First-principles data

crystal, symmetry, case, method, remark, result
SiO₂ film on the Si(110) substrate in model 2, -, "Si dangling bond (backed by three Si, a centre of the Pb family) (charge +1; 1.5 Å into the Si from the interface; nearest its centre are Si at 0.0 Å, Si at 2.3 Å and Si at 2.4 Å) in a stack", PBEsol on HSE06 geometries, atoms' shifts narrowly missed their lab check; one small model of the interface, "initial-state shift in the 2p binding energy of one silicon atom caused by the defect centered 0.0 Å away 1.19 eV; initial-state shift in the 2p binding energy of one silicon atom caused by the defect centered 2.3 Å away 0.61 eV; defect-induced ΔEB(Si 2p) (initial state, one atom 2.4 Å from the defect center, lower of 2 distinct values there) 0.43 eV; defect-induced Si 2p core-level binding energy shift (initial-state approximation, single atom at 2.4 Å from the defect centre, higher-valued of 2 groups there) 0.58 eV; initial-state shift in the 1s binding energy of one oxygen atom caused by the defect centered 3.4 Å away 0.44 eV; initial-state shift in the 2p binding energy of one silicon atom caused by the defect centered 3.4 Å away 0.51 eV"
pristine TiN(100), -, "reaction MoCl5 → MoCl5* (between the inhibitors) at a full inhibitor layer of benzotriazole (bound by benzotriazole → C6H4N3* + ½ H2; 5.0 per nm²), less one molecule per cell,, in-plane cell area 1.78 nm²", r2SCAN+rVV10, not checked against measurements; the top may be a constrained point on the way into the layer, ΔETS (vs. separated reactants) 0.14 eV
"SiO₂ (amorphous, densified)", -, one HF molecule, r2SCAN+rVV10, not checked against measurements; the glass is a bond-switching model; in some cells a lower path may be missing, "median permeation activation energy EP (5 cells, maximum along the most favorable pathway through the glass, measured from the free gas) 0.55 eV; gas permeation activation barrier with zero-point vibrational energy (free gas to the highest point on the easiest path through the amorphous matrix, median for 5 cells) 0.64 eV; median migration energy Em of 5 model cells (deepest site to the peak of the lowest-barrier path across the glass) 1.03 eV; diffusion activation barrier ED with zero-point vibrational energy (deepest well to the highest point on the easiest path through the amorphous matrix, median for 5 cells) 1.05 eV"
the reaction AlHF2* → AlHF* + F* on Mo(110), -, -, rev-vdW-DF2, this method missed its lab check, TS energy vs. gas-phase reactant -1.85 eV
electron-impact cracking of NHBr₂ gas to NHBr⁺ + Br + 2e⁻, -, -, CCSD(T)//ωB97X-D3(BJ), not checked against measurements; a ground state's spin is unsure, 0 K thermochemical limit for the reaction 11.83 eV
In₄Rh₂Zr₅, Pbam, "r2SCAN cell and atomic positions, with b > a > c", HSE06, -, "ρλ along the a axis at constant λ 89.8 ×10⁻¹⁶ Ω m²; ρλ along the b axis at constant λ 209 ×10⁻¹⁶ Ω m²; ρλ along the c axis at constant λ 15.0 ×10⁻¹⁶ Ω m²; ρ×λ figure of merit (constant mean free path, from the isotropic average of the conductivity tensor) 36.4 ×10⁻¹⁶ Ω m²"
interstitial H in a stack of orthorhombic Hf0.5Zr0.5O2 between TiN(111) electrodes with 5.6 more O per nm², -, "8.1 Å from the electrode's outer plane at interface 1, in the orthorhombic Hf0.5Zr0.5O2, 6.3×10¹³ per cm²", r2SCAN, one site in one model, "ΔN_Bader of the electrode due to the defect (positive for electrons gained) -0.35; qB(H), the net Bader charge -0.55 e; closest-neighbor bond length of the H atom, to Zr 2 Å"
amorphous phase of InGaZnO₄ (3 K/ps quench), -, "O atom (bonded to 2 In, 1 Ga and 1 Zn; 3.12 Å from the defect) at an O vacancy holding one H (charge -1; as H on metal; the missing O was bonded to 1 In, 1 Ga and 1 Zn; nearest metals In at 1.7 Å, Ga at 1.8 Å, Zn at 2.1 Å, Zn at 2.8 Å and Ga at 3.1 Å)", LAK on r2SCAN geometries, "such values missed their lab check; a learned potential made the glass; metals trap two of the electrons, and in HSE06 such forms are almost never as stable as charge +1", ¹⁷O quadrupole coupling constant (C_Q) -2.12 MHz
an adlayer of CH3O on Ir(211), -, 1.09 nm² cell, rev-vdW-DF2, "the surface itself rearranges; a forced packing, past saturation", eΦ at an adsorbate coverage of 13.7 per nm² 3.97 eV; Bader net charge per adsorbed species (mean) at 13.7/nm² -0.40 e
Si₃Ti₅, P6₃/mcm, migration of the cobalt interstitial, PBEsol on r2SCAN geometries, not checked against measurements, "energy barrier for migration parallel to [001] 0.46 eV; Em (3D), upper bound 2.32 eV; solution energy at the highest saddle point, relative to bulk Co 0.82 eV"
α-Al2O3, R-3c, "C on O's site, charge +3, spin 1/2, about C1 symmetry", PBEsol on HSE06 geometries, -, N↑ − N↓ summed over all Al atoms 0.11 electrons; N↑ − N↓ summed over all C atoms 0.57 electrons; N↑ − N↓ summed over all O atoms 0.32 electrons
4H-SiC, P63mc, "interstitial C, net spin 0 μB at charge +2 and 1 μB at charge +1", HISS, "from an extrapolated curve; such barriers missed their lab check, and real ones can be far lower", classical electron capture barrier at charge +2 from the configuration coordinate diagram 1.89 eV
hydrogen-terminated Si(111) surface with one H atom bonded to each topmost Si, -, "reaction Si-H* + AlMe3 → Si-AlMe2* + CH4 (ligand exchange on a hydrogen-ended surface), A_cell = 1.15 nm²", HSE06-D3(BJ)//r2SCAN+rVV10, "its k-points omit Γ, so the gap may be too wide", vacuum-referenced LUMO level of the slab after the step and desorption of any gaseous product -3.20 eV
amorphous In-Ga-Zn oxide (In:Ga:Zn = 1:1:4), -, "O atom (neighbours Zn at 2.01 Å (which has 4 O), Zn at 2.03 Å (4 O), Zn at 2.03 Å (4 O), Zn at 2.04 Å (4 O); 1.97 Å from the defect) at an O vacancy (charge +1; the missing O was bonded to 4 Zn; nearest metals Zn at 1.8 Å, Zn at 1.9 Å, Zn at 2.0 Å, Zn at 3.0 Å and Zn at 3.3 Å)", HSE06 on r2SCAN geometries, a learned potential made the glass; it may ionize in a larger cell; this form is never the stable one in HSE06, s-projected atomic spin population (PAW sphere) 0.006 electrons; on-site p spin magnetisation within the PAW radius 0.019 electrons
Langmuir–Hinshelwood step cyclo[CCCH₂CH₂CCCH₂CH](a) + O(a) → cyclo[CCCH₂CH₂CCCHCH](a) + OH(a) over Ru(0001), -, -, harmonic transition-state theory on rev-vdW-DF2, this method missed its lab check on barriers, "common logarithm of the rate constant of the forward reaction in s⁻¹ per site, at 200 °C and unit coverages -2.1; common logarithm of the rate constant of the forward reaction in s⁻¹ per site, at 300 °C and unit coverages 0.6; common logarithm of the rate constant of the forward reaction in s⁻¹ per site, at 400 °C and unit coverages 2.5; log10 of the site-normalized backward rate constant in s⁻¹ at unit coverages, 300 °C 3.7"
CH₃CCHC(CH₃)O adsorbate on the Al/Sc-terminated Al₃Sc(111) facet, -, -, RPBE//rev-vdW-DF2, the same calculation in rev-vdW-DF2 missed its lab check, "ΔEf (vs. CH₄(g), H₂O(g), H₂(g)) 5.42 eV"
Al₂O₃ layer on the 4H-SiC(0001) surface, -, Si atom (bonded to 1 O at 1.67 Å and 3 C at 1.88 Å; 0.8 Å into the 4H-SiC from the interface at the Si face (0001) of 4H-SiC) in a stack, HSE06, one small model of the interface, ground-state IAO charge of Si 1.28 e
amorphous WO3 with 4.1 OH per nm² (a model of tungsten's native oxide), -, "reaction O-H* + Ru(EtCp)2 → O-Ru(EtCp)* + EtCpH (Ru(EtCp)2 = bis(ethylcyclopentadienyl)ruthenium), 1.46 nm² cell", rev-vdW-DF2//r2SCAN+rVV10, r2SCAN+rVV10 missed its lab check on barriers; a lower path may exist; one patch of a glass that a learned potential made, reaction barrier from the adsorbed state 0.97 eV; ΔETS (vs. separated reactants) 0.00 eV
amorphous In-Ga-Zn-O (In:Ga:Zn = 5:1:6), -, "O atom (bonded to 1 In, 1 Ga and 2 Zn; 3.92 Å from the defect) at an O vacancy (charge +2; the missing O was bonded to 2 In and 1 Zn; nearest metals Zn at 2.1 Å, In at 2.4 Å, In at 2.4 Å, Zn at 3.0 Å and In at 3.3 Å)", r2SCAN, "such values missed their lab check; a learned potential made the glass; includes a lasting rearrangement of the glass; the sign means little, as η is near 1", ¹⁷O quadrupole coupling constant (C_Q) -1.76 MHz; EFG asymmetry parameter η 0.92
gaseous V(NtBu)H3, -, -, PBE0-D3(BJ), -, electric dipole moment 1.39 D; energy of the highest-lying occupied molecular orbital -8.15 eV; theoretical ΔE_HOMO-LUMO 5.98 eV; zero-point energy (ZPE) 384.0 kJ mol⁻¹; S° at T = 298 K 376 J/(mol K); harmonic wavenumber of the strongest infrared band 1814 cm-1
"m-ZrO₂ (1̄01) slab in vacuum (P21/c, 12 cation layers)", -, bare surfaces, r2SCAN+rVV10, this method missed its lab check, "Δd_1,2/d_bulk (cation layers counted from the surface, average of both surfaces) -12.3 %; Δd_2,3/d_bulk (cation layers counted from the surface, average of both surfaces) -6.0 %; Δd_3,4/d_bulk (cation layers counted from the surface, average of both surfaces) 1.8 %; Δd_4,5/d_bulk (cation layers counted from the surface, average of both surfaces) -1.8 %; Δd_5,6/d_bulk (cation layers counted from the surface, average of both surfaces) -0.5 %; Δd_6,7/d_bulk (cation layers counted from the surface, average of both surfaces) 0.1 %"
an isolated pair of neutral Mn and Co atoms, -, "lowest electronic state found, spin-unrestricted", scalar-relativistic r2SCAN, -, Nα − Nβ at R = 0.6 Å 4; Nα − Nβ at R = 0.7 Å 4; Nα − Nβ at R = 0.8 Å 4; Nα − Nβ at R = 0.9 Å 2; Nα − Nβ at R = 1 Å 2; Nα − Nβ at R = 1.1 Å 2
HfSiO4, I41/amd, Mo on Hf's site, r2SCAN with HSE06 band edges, -, ZPL (e⁻ capture at q = +1) 4.14 eV; E_rel (e⁻ capture at q = +1) 1.44 eV; mean phonon energy Eph for capture of an electron by the +1 charge state 62 meV; lower-bound Huang-Rhys factor for capture of an electron by the defect with charge +1 23.1; classical electron capture barrier ΔEb (initial charge +1) 1.27 eV; emission FWHM at 300 K for electron capture in charge state +1 0.77 eV
surface decomposition of CH₃CHC* to CH₂CHC* + H* on the Al termination of RuAl(100), -, -, rev-vdW-DF2, this method missed its lab check, forward activation barrier from the adsorbed reactant 1.19 eV
gas-phase dissociative electron attachment e⁻ + Zn(allyl)Me → ZnMe + allyl⁻, -, -, ωB97M-V//ωB97X-D3(BJ), not checked against measurements, 0 K thermochemical limit for the reaction 1.97 eV
amorphous In-Ga-Zn-O (In:Ga:Zn = 1:2:1), -, "O atom (bonded to 2 In and 1 Ga; 2.54 Å from the defect) at an O vacancy holding one H (charge -1; as H on metal; the missing O was bonded to 3 Ga; nearest metals Ga at 1.4 Å, Zn at 2.0 Å, Ga at 2.3 Å, Zn at 3.0 Å and Ga at 3.2 Å)", LAK on r2SCAN geometries, "such values missed their lab check; a learned potential made the glass; metals trap two of the electrons, and in HSE06 such forms are almost never as stable as charge +1", ¹⁷O quadrupole coupling constant (C_Q) 5.05 MHz
an isolated pair of neutral Ge and Tl atoms, -, "lowest electronic state found, relative to the separate atoms", scalar-relativistic r2SCAN, not checked against measurements, interatomic potential at 0.35 Å 8949.8 eV; interatomic potential at 0.4 Å 6165.6 eV; interatomic potential at 0.45 Å 4361.0 eV; interatomic potential at 0.5 Å 3115.8 eV; interatomic potential at 0.6 Å 1644.6 eV; interatomic potential at 0.7 Å 935.0 eV
a Si dangling bond (backed by two N and one O) near the interface of Si4O5N2 on Si(001), -, "1.9 Å into the amorphous Si4O5N2 from interface 1, total charge +1, reaction: Si-H + H on an anion → bare Si + H2", r2SCAN + harmonic transition-state theory, one path at one site in one model; the bonds that change differ from those named; only H's modes are counted; no tunnelling; not checked against measurements, factor by which the reverse reaction is faster with hydrogen than with deuterium at 125 °C 2.0; factor by which the reverse reaction is faster with hydrogen than with deuterium at 400 °C 2.0
fragmentation of a free NiCl molecule into the Ni⁻ anion and atomic chlorine upon electron capture, -, -, CCSD(T)//ωB97X-D3(BJ), not checked against measurements, 0 K thermochemical limit for the reaction 2.61 eV
Rh(η4-C4H6)Cp/purge/O₂/purge/CH₃OH/purge sequence for thermal ALD of Rh on Rh(111), -, "doses: 10 Pa for 2 s then 100 Pa for 10 s then 100 Pa for 10 s, with 5 s purges", a mean-field microkinetic model on r2SCAN+rVV10//rev-vdW-DF2 (worse than guessing on published processes), "this model missed its lab check; the precursor already loosens a ligand as it lands; the model has no sink for the precursor's carbon, so any that stays limits growth; no sign that the precursor is stable; the slab's lower magnetic state isn't used", T_max of the ALD window (temperature scan from 50 to 400 °C) 400 °C
the reaction CNH2* → NH2* + C* on Ni-terminated δ-Ni2Si(100) (axes b < a < c), -, -, rev-vdW-DF2, this method missed its lab check; the surface itself rearranges, forward activation barrier from the adsorbed reactant 1.32 eV
O₄SiZr, I4₁/amd, "silicon-site vacancy (V_Si), charge -3, spin 1/2, about Cs symmetry, nucleus: Si with 4 O at 1.62 to 1.63 Å, 3.74 Å from the atom with the most spin", HSE06, this charge is never the stable one; the isotropic part lacks core polarization, Si-29 contact hyperfine constant -24.8 MHz; axial component b of the ²⁹Si hyperfine tensor (A∥ = a + 2b) -2.75 MHz